DFT results

| Compound | Symmetry | Case | Theory | Remark | Result |
|---|---|---|---|---|---|
| amorphous In-Ga-Zn oxide (In:Ga:Zn = 2:1:2) | - | O atom (bonded to 2 In and 2 Zn at 1.96 to 2.25 Å), defect-free, quenched sample 7 | DFT-r2SCAN | such values missed their lab check; a learned potential made the glass | ¹⁷O quadrupolar coupling constant C_Q 1.36 MHz; EFG asymmetry parameter η 0.36 |
| ferroelectric LiTaO3 | R3c | Pb on Li's site, with the pure elements as reservoirs | rev-vdW-DF2 with HSE06 band edges | not checked against measurements | ΔH$_{f}$ (E$_{F}$ = E$_{VBM}$ + E$_{g}$/2) 3.51 eV; thermodynamically stable charge state at E$_{F}$ = E$_{VBM}$ + E$_{g}$/2 1 e |
| rock salt magnesium oxide | - | Al–Ga complex (Al$_\text{Mg}$–Ga$_\text{Mg}$), lowest-energy structure taken separately for each charge | DD-r2SCAN | not checked against measurements | algebraically smallest eigenvalue of P$_{ij}$, the elastic dipole tensor, in the 0 charge state (positive if the crystal expands) 8.2 eV; median of the three elastic dipole tensor eigenvalues for the defect with charge 0 (positive when the crystal tends to expand) 11.0 eV; highest principal component of the elastic dipole tensor, P$_{max}$ (charge state 0, positive for expansion of the host) 14.4 eV |
| SiH$_{2}$I$_{2}$* dissociation to SiHI$_{2}$* and H* on the Ni/Si-terminated NiSi(111) surface at a preadsorbed PF$_{3}$ coverage of 2.6 nm⁻² | - | A = 1.16 nm² | rev-vdW-DF2 | the barrier may be too high, as the path starts above the reactants' lowest state; the layer rearranges into a higher form than its reference, and a lower one may exist | transition-state Si–H bond length for the bond being broken 1.61 angstrom; ν‡ (magnitude of the imaginary frequency, fixed slab) 79 cm-1; net Bader charge on the adsorbate in the activated complex -0.01 e; ZPE correction to the forward barrier -0.04 eV |